We ran GGA-PBE on In$_\text{Ga}$ in zinc blende GaBi [#216] (1 of 16 replaced) (remark: doubtful: it includes the strain energy of another functional's geometry) and found that its substitutional energy is 0.03 eV.